First-principles data

GaAl2BAs4 (R3m) | DFT-HSE06 (remark: doubtful: it includes the strain energy of another functional's geometry) | ΔH$_f$ -0.3 eV/atom
KAgZrF$_6$ (P312) | BLYP | ΔH$_f$ -3.2 eV/atom
LiMgHgP (F-43m) | SCAN+rVV10 | ΔH$_f$ -0.4 eV/atom
CsRbCa2Sb2 (P4mm) | DFT (LDA) | ΔH$_f$ -0.9 eV/atom
NbZrGe$_2$As$_2$ (P4mm) | WC | ΔH$_f$ -0.7 eV/atom
RhAu$_3$ (Pm$\bar{3}$m) | DFT-HSE06 | ΔH$_f$ 0.2 eV/atom
SnGe$_2$Pb$_2$ (Imm2) | DFT (LDA) | ΔH$_f$ 0.2 eV/atom
Ag4AuSn (C2) | r2SCAN+SOC | ΔH$_f$ 0.0 eV/atom